Computed values

1. cleavage of the Si-C bond of SiF3-C2H5 by water in aqueous solution, with SiF3-C2H5 as a cluster model of a low-k film as made or after a plasma, associative pathway in pure water, 3 extra explicit H2O: ωB97M-V/SMD//B3LYP-D4 (remark: this method missed its lab check; in ωB97M-V/SMD it lies below a neighboring minimum, so is no barrier from that side) relative Gibbs energy of TS1 (Si-O formation, 25 °C, separated reactants taken as zero) 32.1 kJ/mol
2. cleavage of the In–P bond by H2SO4 in water for the In(OH)2(H2O)-PH2 cluster model of InP, explicit solvation by 3 extra waters, 1 molar etchant in preassociated form, bond from metal to entering group formed first: PBE0-D3(BJ)/SMD//B3LYP-D4 (remark: this method missed its lab check; includes the metal's uptake of water; the metal may hold too few waters) ΔG(TS1) vs. separated reactants (H transfer, 25 °C) -17.6 kJ/mol, ΔG(INT1) relative to the separated reactants, bond intact and no new ligand but water on the metal, 25 °C -49.5 kJ/mol, free energy of the second transition state (formation of the In–O bond) relative to the isolated reactants at 25 °C -17.6 kJ/mol, Gibbs free energy change from the isolated reactants to transition state 3 (indium–phosphorus bond scission) at 25 °C -31.4 kJ/mol
3. reaction of H2PO4⁻(aq) with the low-k SiOCH model cluster Si(CH3)2(OH)-OSi(OH)3 that cleaves the Si–O bond, 3 additional explicit H₂O, etchant at 1 mol L⁻¹, associative reaction path: PBE0-D3(BJ)/SMD//B3LYP-D4 (remark: this method missed its lab check; in ωB97M-V/SMD it lies below a neighboring minimum, so is no barrier from that side) Gibbs free energy difference ΔG at 25 °C of transition state 1 (Si-O formation accompanied by H transfer) with respect to the sum of the isolated reactants 78.3 kJ/mol
4. the aqueous oxidation of the Si-Sb bond of SiF3-SbH2 (a cluster model of antimony-doped silicon) by HO2⁻, 3 further explicit waters, etchant at 1 mol/L, multistep oxidation: ωB97M-V/SMD//B3LYP-D4 (remark: this method missed its lab check; no saddle was found, so a constrained structure stands in for it) relative Gibbs energy of TS1 (Si-O formation, 25 °C, separated reactants taken as zero) 19.1 kJ/mol
5. cleavage of the Si–Ge bond by aqueous HF2⁻ in the SiF3-Ge(GeH3)3 cluster model of SiGe, 3 additional explicit H₂O, etchant at 1 mol L⁻¹, associative reaction path: ωB97M-V/SMD//B3LYP-D4 (remark: this method missed its lab check; no saddle was found, so a constrained structure stands in for it) relative Gibbs energy of TS1 (Si-F formation, 25 °C, separated reactants taken as zero) 31.1 kJ/mol
6. cleavage of the Si–N bond by aqueous HF2⁻ in the Si(NH2)3-NHBH2 cluster model of SiBN, 3 additional explicit H₂O, etchant at 1 mol L⁻¹, associative reaction path: PBE0-D3(BJ)/SMD//B3LYP-D4 (remark: this method missed its lab check) Gibbs free energy difference ΔG at 25 °C of transition state 1 (Si-F formation accompanied by H transfer) with respect to the sum of the isolated reactants 54.2 kJ/mol, ΔG of the adduct intermediate with respect to the separate reactants at 25 °C 46.7 kJ/mol, free-energy change from the separated reactants to the second transition state (Si–N bond scission accompanied by hydrogen transfer) at 25 °C 57.0 kJ/mol
7. H2SO5 oxidation of the Si–H bond of the Si model cluster Si(SiH3)F2–H in water, 1 mol dm⁻³ preassociated etchant, 3 further water molecules treated explicitly, oxidation in more than one elementary step: PBE0-D3(BJ)/SMD//B3LYP-D4 (remark: this method missed its lab check; in ωB97M-V/SMD it lies below a neighboring minimum, so is no barrier from that side) Gibbs free energy difference ΔG at 25 °C of transition state 1 (Si-O formation accompanied by H transfer) with respect to the sum of the isolated reactants 51.8 kJ/mol
8. aqueous oxidation of the Ge-Ge bond of Ge(OGeH3)(GeH3)2-GeH3 (a cluster model of germanium under its native oxide) by HO2⁻, 3 additional explicit water molecules, 1 M etchant, stepwise oxidation: r2SCAN-D4/SMD//B3LYP-D4 (remark: this method missed its lab check; no saddle was found, so a constrained structure stands in for it) relative Gibbs energy of TS1 (Ge-O formation, 25 °C, separated reactants taken as zero) 25.7 kJ/mol
9. aqueous cleavage of the Si-Ge bond of Si(OH)-Ge at a corner of a ten-atom cage cut from silicon and capped with H, as on a (111) face, with Si elsewhere (a cluster model of SiGe) by water, extra explicit H2O: 3, medium: pure water, mechanism: direct with no adduct: ωB97M-V/C-PCM//B3LYP-D4 (remark: this method missed its lab check; in ωB97M-V/SMD it lies below a neighboring minimum, so is no barrier from that side) ΔG‡(TS1) from separated reactants for Si–O formation, Si–Ge cleavage and H transfer at 25 °C 75.1 kJ/mol
10. the aqueous cleavage of the In-As bond of In(OH)2(H2O)-AsH2 (a cluster model of InAs) by HBr, 3 further explicit waters, etchant at 1 mol/L, its parts already together, a path on which the metal first binds the new group: ωB97M-V/SMD//B3LYP-D4 (remark: this method missed its lab check; includes the metal's uptake of water; the metal may hold too few waters) relative Gibbs energy of TS1 (In-Br formation, 25 °C, separated reactants taken as zero) -42.6 kJ/mol, ΔG(IM2) relative to isolated reactants (bond unbroken, new metal-bound group other than H₂O, T = 25 °C) -25.1 kJ/mol, Gibbs free energy change from the separated reactants to the product complex at 25 °C -28.8 kJ/mol
11. cleavage of the Ge–Si bond by aqueous HF2⁻ in the Ge(SiH3)(OH)2-SiH3 cluster model of SiGe, 6 additional explicit H₂O, etchant at 1 mol L⁻¹, associative reaction path: PBE0-D3(BJ)/SMD//B3LYP-D4 (remark: this method missed its lab check; no saddle was found, so a constrained structure stands in for it) relative Gibbs energy of TS1 (Ge-F formation, 25 °C, separated reactants taken as zero) 60.4 kJ/mol
12. the aqueous oxidation of the Si-Ge bond of SiH2-Ge on an edge of a ten-atom cage cut from silicon and capped with H, as on a (100) face, with Si elsewhere (a cluster model of SiGe) by H2O2, 3 further explicit waters, etchant at 1 mol/L, multistep oxidation: ωB97M-V/SMD//B3LYP-D4 (remark: this method missed its lab check; in ωB97M-V/SMD it lies below a neighboring minimum, so is no barrier from that side) ΔG‡(TS1) relative to separated reactants (Si–O formation + 2 H transfers, 25 °C) 96.4 kJ/mol